Simulation summary

| crystal | symmetry | case | experiment | theory | remark | result |
|---|---|---|---|---|---|---|
| Ga3AlNSb3 | Pm | - | - | r²SCAN | - | density 5.496 g/cm³; mean distance to the nearest neighbour 2.302 Å; lattice constant a 6.611 Å; lattice constant b 3.964 Å; lattice constant c 7.096 Å; β of the conventional cell 90.79 ° |
| intermetallic FePt | Amm2 | - | FePt (P4/mmm): density 15.5 g/cm³ (equiatomic permanent-magnet alloy) | r²SCAN | - | density 14.87 g/cm³; mean distance to the nearest neighbour 2.586 Å; lattice constant a 4.368 Å; lattice constant b 7.969 Å; lattice constant c 4.832 Å; mean distance from the Fe site to its 12 nearest neighbours 2.707 Å |
| KNa3C4N4 | Fmm2 | - | - | r²SCAN | - | density 1.690 g/cm³; mean distance to the nearest neighbour 1.638 Å; lattice constant a 7.601 Å; lattice constant b 11.31 Å; lattice constant c 9.698 Å; mean distance from Na to its 8 nearest neighbours 2.737 Å |
| lead aluminum tantalum oxide Pb2AlTaO6 | Fm-3m | (001) biaxial strain, ε = -1% | - | HSE | - | density 10.01 g/cm³; mean distance to the nearest neighbour 2.090 Å; shortest distance from O to its first shell of neighbours 1.903 Å; longest distance from O to its first shell of neighbours 1.997 Å; strain normal to the (001) plane 1.006 % |
| scandium cobalt carbide ScCoC2 | Amm2 | - | - | r²SCAN | - | density 5.064 g/cm³; mean distance to the nearest neighbour 1.778 Å; lattice constant a 3.260 Å; lattice constant b 4.427 Å; lattice constant c 5.811 Å; mean distance from the Sc site to its 14 nearest neighbours 2.634 Å |
| CaCdAsH | P63mc | - | - | r²SCAN | - | density 4.687 g/cm³; mean distance to the nearest neighbour 2.229 Å; lattice constant a 4.349 Å; lattice constant c 9.881 Å; mean distance from the As site to its 3 nearest neighbours 2.653 Å |
| Au5InSb | P4/mmm | - | - | r²SCAN | - | density 14.27 g/cm³; mean distance to the nearest neighbour 2.898 Å; lattice constant a 4.150 Å; lattice constant c 8.252 Å; mean distance from the Au site to its first shell of neighbours 2.943 Å |
| intermetallic CaCd2La | Fm-3m | - | - | GGA-PBEsol | - | density 6.016 g/cm³; mean distance to the nearest neighbour 3.308 Å; lattice constant a 7.639 Å; mean distance from the Cd site to its 8 nearest neighbours 3.308 Å |
| KMg4SbBi2 | P4/mmm | - | - | r²SCAN | - | density 4.460 g/cm³; mean distance to the nearest neighbour 3.036 Å; lattice constant a 4.741 Å; lattice constant c 11.20 Å; mean distance from the K site to its 20 nearest neighbours 4.319 Å |
| titanium arsenide TiAs | P4/nmm | - | - | GGA-PBEsol | - | density 6.194 g/cm³; mean distance to the nearest neighbour 2.565 Å; lattice constant a 3.521 Å; lattice constant c 5.312 Å; mean distance from the Ti site to its 6 nearest neighbours 2.595 Å |
| Sc4Ir2Au | R-3m | - | - | r²SCAN | - | density 9.388 g/cm³; mean distance to the nearest neighbour 2.735 Å; lattice constant a 4.586 Å; lattice constant c 22.17 Å; mean distance from the Au site to its 14 nearest neighbours 3.011 Å |
| lanthanum indium sulfide LaInS2 | R-3m | - | - | r²SCAN | - | density 4.539 g/cm³; mean distance to the nearest neighbour 2.996 Å; lattice constant a 4.255 Å; lattice constant c 22.25 Å; mean distance from the La site to its 6 nearest neighbours 2.904 Å |
| ScLu2AlO6 | C2/m | - | - | HSE | - | density 7.763 g/cm³; mean distance to the nearest neighbour 1.975 Å; lattice constant a 9.278 Å; lattice constant b 5.366 Å; lattice constant c 5.309 Å; β of the conventional cell 123.1 ° |
| intermetallic YScPt4Zn6 | Immm | - | - | r²SCAN | - | density 10.91 g/cm³; mean distance to the nearest neighbour 2.657 Å; lattice constant a 5.195 Å; lattice constant b 8.532 Å; lattice constant c 8.972 Å; mean distance from Sc to its 6 nearest neighbours 2.960 Å |
| PtO2F | C2221 | - | - | r²SCAN | doubtful: two programs disagree under PBEsol | density 7.555 g/cm³; lattice constant a 6.427 Å; lattice constant b 6.448 Å; lattice constant c 5.221 Å |
| vanadium gallium aluminum nitride V4GaAlN2 | P-6m2 | - | - | r²SCAN | - | density 5.930 g/cm³; mean distance to the nearest neighbour 2.168 Å; lattice constant a 2.862 Å; lattice constant c 12.97 Å; mean distance from the V site to its 3 nearest neighbours 1.992 Å |
| rubidium silver indium fluoride Rb2AgInF6 | Fm-3m | - | a = 8.897 Å (cubic elpasolite) | HSE | - | density 4.604 g/cm³; mean distance to the nearest neighbour 2.334 Å; lattice constant a 9.014 Å; mean distance from the Ag site to its 6 nearest neighbours 2.432 Å |
| WVTe4 | P-6m2 | - | - | r2SCAN+rVV10 | - | density 7.964 g/cm³; mean distance to the nearest neighbour 2.714 Å; lattice constant a 3.570 Å; mean distance from the W site to its 6 nearest neighbours 2.728 Å |
| barium iridium zinc oxide Ba2IrZnO6 | Fm-3m | (001) biaxial strain, ε = -2% | - | r²SCAN | not the ground state | density 7.992 g/cm³; mean distance to the nearest neighbour 2.119 Å; shortest distance from O to its first shell of neighbours 1.929 Å; longest distance from O to its first shell of neighbours 2.202 Å; strain normal to the (001) plane 2.458 % |
| potassium copper chloride K2CuCl | Cmcm | - | - | r²SCAN | - | density 2.280 g/cm³; mean distance to the nearest neighbour 2.940 Å; lattice constant a 4.620 Å; lattice constant b 25.74 Å; lattice constant c 4.342 Å; mean distance from the Cl site to its 6 nearest neighbours 3.159 Å |
| CaAgRhH6 | F-43m | -0.75% uniaxial strain along [001] | - | r²SCAN | - | density 4.965 g/cm³; mean distance to the nearest neighbour 1.835 Å; shortest distance from Rh to its first shell of neighbours 1.651 Å; longest distance from Rh to its first shell of neighbours 1.652 Å; mean transverse strain 0.225 % |
| intermetallic Nb2VCu | Ama2 | - | - | r²SCAN | - | density 8.049 g/cm³; mean distance to the nearest neighbour 2.554 Å; lattice constant a 5.035 Å; lattice constant b 7.030 Å; lattice constant c 7.001 Å; mean distance from the Cu site to its 12 nearest neighbours 2.787 Å |
| intermetallic CaAl | P63/mmc | - | - | r²SCAN | - | density 1.751 g/cm³; mean distance to the nearest neighbour 2.918 Å; lattice constant a 4.409 Å; lattice constant c 15.11 Å; mean distance from the Ca site to its 6 nearest neighbours 3.291 Å |
| Heusler NbRu2Al | - | uniaxially strained by -1.6% along [001] | - | r²SCAN | - | density 9.249 g/cm³; mean distance to the nearest neighbour 2.658 Å; shortest distance from Ru to its first shell of neighbours 2.658 Å; longest distance from Ru to its first shell of neighbours 2.658 Å; mean transverse strain 0.413 % |